formula, space group, case, theory, remark, result
vanadium(III) nitride, #187, "Rh solute, rich limits set by the pure elements or spontaneous vacancies, ignoring other compounds", PBEsol on r2SCAN geometries, the same calculation in r2SCAN missed its lab check; may not be converged with the cell's size; this route is in doubt, "activation energy for N-vacancy-mediated diffusion at equilibrium under V-rich conditions, referenced to the most stable site 5.83 eV; activation energy for N-vacancy-mediated diffusion at equilibrium under N-rich conditions, referenced to the most stable site 14.11 eV"
tantalum(III) nitride, #187, "Ga solute, rich limits set by the pure elements or spontaneous vacancies, ignoring other compounds", optB86b-vdW on r2SCAN geometries, the same calculation in r2SCAN missed its lab check; may not be converged with the cell's size; this route is in doubt, "activation energy for N-vacancy-mediated diffusion at equilibrium under Ta-rich conditions, referenced to the most stable site 7.14 eV; activation energy for N-vacancy-mediated diffusion at equilibrium under N-rich conditions, referenced to the most stable site 15.15 eV"